Calculated properties

Calculations on the (111) surface of Na2PdH6 (Fm-3m) (4.2 Å film) with hybrid DFT (HSE06) yield a calculated band gap of 4.63 eV. Calculations on a neutral Zr vacancy (15-fold site) in Zr3AlS (Cmcm) (30-atom cell, from the pure elements) with DFT (PBEsol) yield a formation energy of 2.75 eV. With DFT (PBEsol), we obtain for Zr5CN4 (Immm) a density of states within about 0.2 eV of the Fermi level of 0.312 states/eV per atom, a shear modulus (Hill average) of 166.4 GPa, a Young's modulus (Hill average) of 412.2 GPa, a Poisson's ratio (Hill average) of 0.239, a longitudinal speed of sound in a polycrystal of 8.170 km/s and a transverse speed of sound in a polycrystal of 4.786 km/s. With DD-RSH-CAM, we obtain for a neutral Y vacancy defect in Y2FrF7 (Cmmm) (30 atoms/cell) (remark: doubtful) a calculated widest gap near the Fermi level of 6.689 eV. Calculations on Ta substituting for Zr in Rb2ZrCl4Br2 (I4/m) (1 in 4) with DFT (r2SCAN) yield a lattice constant a of 7.267 Å, a lattice constant c of 10.66 Å, a mean distance from the doped site to its 6 nearest neighbours of 2.468 Å and a change in volume per atom of -0.786 %. Calculations on Ni3Nb(0001) (P63/mmc) (d_slab = 6.4 Å) with DFT (r2SCAN) yield a density of states within about 0.2 eV of the Fermi level of 0.738 states/eV per atom. Calculations on ZnCaSrN2 (I4mm) with hybrid DFT (HSE06) yield an elastic constant C44 of 25.22 GPa, a Poisson's ratio (Hill average) of 0.276, a longitudinal speed of sound in a polycrystal of 5.621 km/s, a transverse speed of sound in a polycrystal of 3.126 km/s and an elastic Debye temperature of 398.1 K. Calculations on a neutral Cu self-interstitial in CuBaAs (P63/mmc) (24 atoms/cell) with HSE12s yield a density of states within about 0.4 eV of the Fermi level of 0.230 states/eV per atom. Calculations on a sheet of Pb2GeBr6 (P-31m) (1 layer) with r2SCAN+rVV10 yield a hole mass (harmonic mean over directions) of 3.466 m_e. With DFT (PBEsol), we obtain for AlIn2Te4 (I-42m) (remark: doubtful: it relaxed to a cell whose proportions differ from the given one's by over 8%) a density of states within about 0.4 eV of the Fermi level of 0.288 states/eV per atom. With optB88-vdW, we obtain for a substitutional Ca impurity at the Ag site in AgBC4N4 (P-43m) (1 out of 4) (remark: doubtful: it includes the strain energy of another functional's geometry) a substitution energy of -2.75 eV. Calculations on a neutral S self-interstitial in ordered Cd0.875Zn0.125S0.875Te0.125 (R3m) (48 atoms/cell) with DFT (r2SCAN) (remark: doubtful: the cell, or its vacuum, may be too small for this result) yield a largest shift of a host atom of 1.595 Å.